First-principles data

amorphous InGaZnO4 of low density (4.75 g/cm³), Ga atom (neighbours O at 1.80, 1.86 and 1.97 Å; H at 1.56 Å; nearest metal Zn at 2.78 Å; 1.56 Å from the defect) at interstitial H (charge -1; as H on metal; nearest metals Ga at 1.6 Å, Zn at 2.4 Å, Ga at 3.3 Å, Zn at 3.4 Å and Zn at 3.5 Å); LAK on r2SCAN geometries (remark: such values missed their lab check; a learned potential made the glass; usually not the lowest form at this charge); ⁷¹Ga quadrupole coupling constant (C_Q) 28.6 MHz; electric field gradient asymmetry parameter 0.53